Calculated properties

Task: estimate the r2SCAN result for Ir self-diffusion along the coincidence interface of Ir(111) with Ta-terminated WC-type TaN(0001) (matched at 16:13 surface cells, rotated by 13.9°, TaN strained by 2.7% and 2.7%) (remark: this method missed its lab check; an idealized interface).
Answer: Em of the Ir vacancy along [-101] 1.88 eV, Em of the Ir vacancy along [1-21] 1.88 eV, iridium self-interstitial migration barrier, [-101] direction 2.54 eV and iridium self-interstitial migration barrier, [1-21] direction 2.54 eV